- TaCoGe in F-43m: r²SCAN highest zone-center phonon frequency of the computed cell 322.4 1/cm
- rhombohedral Pd3Au in R-3m: EAM (force field) highest zone-center phonon frequency of the computed cell 191.3 1/cm
- D019 titanium trialuminide: EAM (force field) highest zone-center phonon frequency of the computed cell 288.1 1/cm
- monoclinic ordered Sn2.5Ge0.5Si2C in Cm: r²SCAN highest zone-center phonon frequency of the computed cell 788.8 1/cm, enthalpy of mixing ΔH_mix from the Imm2 end members Ge3Si2C and Sn3Si2C 50.68 meV per atom
- CuAlS2 in P42/m: r2SCAN+D4 highest zone-center phonon frequency of the computed cell 517.0 1/cm
- tetragonal Tl2SBr5Cl in I4mm: optPBE-vdW highest zone-center phonon frequency of the computed cell 286.0 1/cm
- monoclinic HgCd2TeSe2 in Cm: PET-OMat-S (machine-learned potential) highest zone-center phonon frequency of the computed cell 174.0 1/cm
- orthorhombic ordered Sc0.6Ga0.2In0.2N in Imm2: HSE highest zone-center phonon frequency of the computed cell 670.9 1/cm
- orthorhombic Cs2K2H3Br in Pmmm: r²SCAN highest zone-center phonon frequency of the computed cell 676.0 1/cm
- Ca2Si3GeO10 in P-1: r²SCAN highest zone-center phonon frequency of the computed cell 1007 1/cm, enthalpy of mixing ΔH_mix from the C2/c end members CaGe2O5 and CaSi2O5 -18.67 meV per atom
- monoclinic Bi2SeTe2 in C2/m: PET-OMAD-S+D3(BJ) (machine-learned potential) highest zone-center phonon frequency of the computed cell 148.7 1/cm
- orthorhombic Cd2AlPO2 in Cmc2_1: r2SCAN+D3(BJ) highest zone-center phonon frequency of the computed cell 706.5 1/cm
- monoclinic ordered Cd0.75Hg0.25Se in Cm: GGA-PBEsol highest zone-center phonon frequency of the computed cell 182.6 1/cm, enthalpy of mixing ΔH_mix from the P63mc end members CdSe and HgSe 2.683 meV per atom
- Hf6VMoSi4 in C2/m: HSE highest zone-center phonon frequency of the computed cell 363.3 1/cm, enthalpy of mixing ΔH_mix from the Cmmm end members Hf3MoSi2 and Hf3VSi2 1.046 meV per atom
- tetragonal Ag2CoSnS4 in I-42m, biaxial ε∥ = -0.8%, (100) plane: HSE highest zone-center phonon frequency of the computed cell 358.6 1/cm, largest atomic spin magnetic moment 2.588 Bohr magnetons, E(ε) − E(0) 0.488 meV per atom, ⟨σ∥⟩ (tension positive) -0.417 GPa
- orthorhombic InAl2PSb2 in Imm2: PET-OMat-S (machine-learned potential) highest zone-center phonon frequency of the computed cell 407.5 1/cm
- Sb4O4SeS in Pm: HSE06+D3(BJ) highest zone-center phonon frequency of the computed cell 629.8 1/cm
- orthorhombic cesium lead chloride (CsPbCl3) in Cmcm: LDA (remark: doubtful: it relaxed to a cell whose proportions differ from the given one's by over 8%) highest zone-center phonon frequency of the computed cell 236.7 1/cm
- cubic Ru4NiPd3P4 in P-43m: r²SCAN highest zone-center phonon frequency of the computed cell 418.4 1/cm, enthalpy of mixing ΔH_mix from the F-43m end members RuPdP and RuNiP 11.85 meV per atom
- tetragonal LaScV2O8 in I-4m2: r²SCAN highest zone-center phonon frequency of the computed cell 929.3 1/cm, enthalpy of mixing ΔH_mix from the I41/amd end members LaVO4 and ScVO4 62.72 meV per atom
- tetragonal LuTi2Co3 in P4/mmm: GGA-PBEsol (remark: doubtful: the cells may be in different spin or electronic states, so their differences needn't come from the stated change) highest zone-center phonon frequency of the computed cell 299.1 1/cm
- monoclinic ordered Cs0.5K1.5AuBi in Pm: r²SCAN highest zone-center phonon frequency of the computed cell 149.6 1/cm, enthalpy of mixing ΔH_mix from the Cmcm end members Cs2AuBi and K2AuBi 9.453 meV per atom
- CsNbF3 in Pm-3m: PBEsol+D3(BJ)-ATM (remark: doubtful: the cells may be in different spin or electronic states, so their differences needn't come from the stated change) highest zone-center phonon frequency of the computed cell 457.0 1/cm
- tetragonal SrCaMnSeO6 in I-4: GGA-PBEsol (remark: not the ground state) highest zone-center phonon frequency of the computed cell 632.5 1/cm, largest atomic spin magnetic moment 2.547 Bohr magnetons
- CuGaSSe in I212121: HSE highest zone-center phonon frequency of the computed cell 340.6 1/cm
- monoclinic ordered Ba0.5Sr0.5Cu2O3 in C2/m: GGA-PBEsol (remark: doubtful: differences from other cells or methods may come from unequal k-meshes, smearings or other settings) highest zone-center phonon frequency of the computed cell 614.6 1/cm
- orthorhombic Mg3Al in Fmmm: EAM (force field) highest zone-center phonon frequency of the computed cell 300.8 1/cm
- monoclinic Ca3La3As2PS3 in Cm: HSE highest zone-center phonon frequency of the computed cell 252.7 1/cm, enthalpy of mixing ΔH_mix from the R3m end members CaLaAsS and CaLaPS 1.015 meV per atom
- Tl2TeSeO6F2 in Pm: SevenNet-l3i5+D3(BJ) (machine-learned potential) highest zone-center phonon frequency of the computed cell 750.6 1/cm
- rhombohedral cesium dichloroiodide (CsICl2) in R-3m: GGA-PBEsol highest zone-center phonon frequency of the computed cell 265.1 1/cm, enthalpy of mixing ΔH_mix from the R-3m end members CsCl3 and CsI3 -159.9 meV per atom
- Te2O2SeS in Pm: BEEF-vdW (remark: doubtful: it relaxed to a cell whose proportions differ from the given one's by over 8%) highest zone-center phonon frequency of the computed cell 609.3 1/cm
- tetragonal AgGa2AsTe2 in I-4m2: PET-OMat-S (machine-learned potential) highest zone-center phonon frequency of the computed cell 232.8 1/cm